Computed values

CuCd2GaS4 in I-4 by HSE06 → calculated minimum direct energy gap 1.833 eV